Within r²SCAN+rVV10, Pd₄Cu₃H₃ (space group I4mm, no. 107) is found to have an E_f of -0.1 eV/atom.

Within DFT-r2SCAN, the (111) surface of Sc4Zr3O12 (space group P-1) is found to have an ionization energy of 6.7 eV.

Pb₄La₄Ti₇O₂₄ (space group P3, no. 143) was studied in r²SCANh, where its mean atomic volume equals 12 Å³/atom.

Within r²SCAN+U, Hg-1234 (Ba₂Ca₃Cu₄HgO₁₀) is found to have a bulk elastic modulus of 102 GPa.

Be₇SiN₆ (space group P4₂/nnm, no. 134) was studied in DFT-r2SCAN, where its total magnetic moment per atom equals 0.0 μB per atom.

Within r²SCAN+rVV10, aluminum vanadate (space group P1̄, no. 2) is found to have a G of 60 GPa and a modulus of elasticity of 154 GPa.

Within r²SCAN+rVV10, Ba₄PtP₂ (space group I4̄2d, no. 122) is found to have a density of 5.94 g/cm³, a ΔE vs. competing phases of -7 meV atom⁻¹ and an E_coh per atom of 4.31 eV/atom.

Within DFT-r2SCAN, ZrB2 (space group Cmmm) is found to have a total magnetic moment per atom of 0.0 μB per atom.